First-principles data

The Hf vacancy in trigonal Hf2N2S in P-3m1, #164 was studied in r²SCAN with HSE06 band edges, where its (3-/4-) level relative to the valence band maximum equals 0.82 eV and its (3-/4-) level's depth below the conduction band minimum equals 0.94 eV.

A H interstitial in high-temperature clinoenstatite (MgSiO3) was studied in HSE06, where its (1+/1-) level relative to the valence band maximum equals 4.59 eV and its (1+/1-) level's depth below the conduction band minimum equals 1.99 eV.

N on O's site next to Si on Ge's site in alpha-quartz GeO2 in P3121 was studied in PBE0, where its (1+/0) level relative to the valence band maximum equals 1.98 eV and its (0/1-) level relative to the valence band maximum equals 4.03 eV.

Within r²SCAN+rVV10 with HSE06 band edges, S vacancy in Se2S in C2 (remark: From another starting structure this defect rearranged the whole cell, so a lower form exists, its energies are upper limits, and its levels may be wrong) is found to have a (1+/0) level relative to the valence band maximum of 0.19 eV, a (1+/0) level's depth below the conduction band minimum of 1.85 eV, a (0/1-) level relative to the valence band maximum of 0.88 eV, a (0/1-) level's depth below the conduction band minimum of 1.17 eV, a (1-/2-) level relative to the valence band maximum of 1.43 eV and a (1-/2-) level's depth below the conduction band minimum of 0.62 eV.